Calculated properties

Calculations on orthorhombic MgRb2I3Cl (space group Immm) with DFT-LDA yield a mean electronic dielectric constant ε∞ of 3.317 and a n∞ (orientational average) of 1.821.
With CAM-B3LYP, we obtain for HfZr2SiO8 (space group I-42m) (at 5 GPa) a calculated band gap of 9.11 eV.
With r2SCAN+SOC, we obtain for monoclinic BiSbGeO5 (space group Cm) (+1.6% [001] uniaxial strain) a strain energy of 1.326 meV/atom and a longitudinal stress in uniaxial tension (+) or compression (−) of 1.781 GPa.
With DFT-LDA, we obtain for CoNi3Ag2 (space group P2/m) (on the lattice of CoNi3Cu2) a total magnetic moment per atom of 0.50 μB/atom.
Calculations on tetragonal Fe2LaC2 (space group I4/mmm) with MACE-MPA-0 (machine-learned potential) yield a C44 of 30.61 GPa, a Voigt-Reuss-Hill Poisson ratio ν_VRH of 0.327, a longitudinal sound velocity vl (polycrystalline) of 5.468 km s⁻¹, a polycrystalline shear wave velocity of 2.772 km s⁻¹ and an elastic Debye temperature θD of 399.7 K.
Calculations on trigonal Mn3Mg3Se4Te2 (space group P3m1) with DFT-LDA (remark: not the ground state) yield a total magnetic moment per atom of 1.25 μB/atom.
Calculations on B4P3N (space group Imm2) (+3% biaxial strain in the (010) plane) with evGW@r2SCAN yield a calculated band gap of 1.17 eV.
Calculations on tetragonal MgNaRbCl4 (space group I4mm) with DFT (PBEsol) yield a heat of formation of -1.88 eV atom⁻¹.
Calculations on orthorhombic arsenic trioxide (space group Pnma) with r2SCAN+D3(BJ) yield a softest optical mode frequency at q = 0 (negative if unstable) of -134.8 cm-1.
With r2SCAN meta-GGA, we obtain for monoclinic Ca2N2F (space group C2/c) (-1% (001) biaxial strain) an average volume per atom of 14.6 Å³/atom.
Calculations on trigonal Be4Mg2S3Se3 (space group P3m1) with HISS+SOC yield a calculated Eg^dir of 4.852 eV and a mh* (harmonic average over directions) of 0.507 mₑ.
With HSE06 hybrid DFT, we obtain for monoclinic CdAg2GeSeTe3 (space group Cm) (+2% [100] uniaxial strain) a calculated Eg^dir of 0.602 eV, a strain energy of 1.608 meV/atom and a longitudinal stress in uniaxial tension (+) or compression (−) of 0.850 GPa.